- Ga₇Te₁₀ [R32], substitutional Mo impurity at the Te site (Mo(Te)) (site 2 of 5), 1 in 20: r²SCAN+D3(BJ) total spin moment ms of the cell 4 Bohr magnetons, maximum site-projected spin moment 3.172 Bohr magnetons
- CaO, substitutional Ge impurity at the O site (Ge(O)), 1 in 27: PBEsol total spin moment ms of the cell 2 Bohr magnetons, maximum site-projected spin moment 0.793 Bohr magnetons
- Gd₃InO₆ [R3̄], substitutional Zn impurity at the In site (Zn(In)) (site 2 of 2), 1 in 4: r2SCAN total spin moment ms of the cell 83 Bohr magnetons, maximum site-projected spin moment 6.906 Bohr magnetons
- Sr₄SnO₆ [R3̄c], substitutional Sb impurity at the Sn site (Sb(Sn)), 1 in 4: r²SCAN+rVV10 total spin moment ms of the cell 0.993 Bohr magnetons, maximum site-projected spin moment 0.184 Bohr magnetons
- tetragonal PbTiO₃ [P4mm], substitutional P impurity at the Pb site (P(Pb)), 1 in 8: TM total spin moment ms of the cell 0.998 Bohr magnetons, maximum site-projected spin moment 0.178 Bohr magnetons
- ScZnCrO₄ [Imma], neutral Cr-on-Sc antisite defect (Cr(Sc)), 28-atom cell: vdW-DF-C09 total spin moment ms of the cell 3 Bohr magnetons, maximum site-projected spin moment 2.742 Bohr magnetons
- L12 PtNi3 [Pm-3m], V substituting for Ni, 1 in 24: PBEsol (remark: doubtful: two programs disagree under PBEsol) total spin moment ms of the cell 13.97 Bohr magnetons
- YScO3 [R-3], neutral F interstitial, 40-atom cell: r2SCAN total spin moment ms of the cell 1 Bohr magnetons, maximum site-projected spin moment 0.721 Bohr magnetons
- Al₃PAs₂ [P6₃mc], substitutional Si impurity at the As site (Si(As)) (site 1 of 2), 1 in 16: LDA (remark: doubtful: the moment doesn't fit the electron count, so bands are partly filled on this k-mesh) total spin moment ms of the cell 0.555 Bohr magnetons, maximum site-projected spin moment 0.216 Bohr magnetons
- CrF₅ [Pbcm], substitutional Mn impurity at the Cr site (Mn(Cr)), 1 in 4: EV93 total spin moment ms of the cell 5.001 Bohr magnetons, maximum site-projected spin moment 2.045 Bohr magnetons
- VNICl₃, substitutional S impurity at the Cl site (S(Cl)) (site 3 of 3) in a sheet, 8.33% S: PBEsol+SOC total spin moment ms of the cell 0.989 Bohr magnetons, maximum site-projected spin moment 0.322 Bohr magnetons, max. abs. orbital moment on a single atom 0.008 Bohr magnetons
- Ag2ZnSiS4 [Pc], Sb substituting for S (site 2 of 4), 1 in 16: r2SCAN total spin moment ms of the cell 1 Bohr magnetons, maximum site-projected spin moment 0.245 Bohr magnetons
- As₂S₅ [C2/c], substitutional Sn impurity at the As site (Sn(As)), 1 in 8: LDA total spin moment ms of the cell 0.998 Bohr magnetons, maximum site-projected spin moment 0.206 Bohr magnetons
- CuSO₃ [C2/m], substitutional F impurity at the O site (F(O)) (2-fold site), 1 in 18: rVV10 total spin moment ms of the cell 1.008 Bohr magnetons, maximum site-projected spin moment 0.465 Bohr magnetons
- CuAsO₄ [C2/c], substitutional N impurity at the O site (N(O)) (site 2 of 2), 3.12% N: PBEsol total spin moment ms of the cell 1 Bohr magnetons, maximum site-projected spin moment 0.625 Bohr magnetons
- CoTeI, neutral Te-on-I antisite in a sheet, 36-atom cell: r²SCAN+rVV10 (remark: doubtful: the moment doesn't fit the electron count, so bands are partly filled on this k-mesh) total spin moment ms of the cell 2.567 Bohr magnetons, maximum site-projected spin moment 0.515 Bohr magnetons